DFT results

* Co2NiCu in P2_1/m: DFT-PBEsol smallest first-neighbour distance of cobalt 2.415 angstrom, longest Co–X distance (X = first-shell neighbor) 2.513 angstrom
* CoFe in C2/m: DFT-PBEsol smallest first-neighbour distance of cobalt 2.380 angstrom, longest Co–X distance (X = first-shell neighbor) 2.430 angstrom
* Co2Pt3Ni2 in I4mm, uniaxial strain ∥ [110]: +1.2%: DFT-r2SCAN (remark: doubtful: the cells may be in different spin or electronic states, so their differences needn't come from the stated change) smallest first-neighbour distance of cobalt 2.415 angstrom, average strain perpendicular to the loading direction -0.607 %
* Y2CoMnCSi2 in Cm: DFT-r2SCAN smallest first-neighbour distance of cobalt 1.825 angstrom, longest Co–X distance (X = first-shell neighbor) 1.825 angstrom
* CoGe2 in C2/m: DFT-r2SCAN smallest first-neighbour distance of cobalt 2.363 angstrom, longest Co–X distance (X = first-shell neighbor) 2.600 angstrom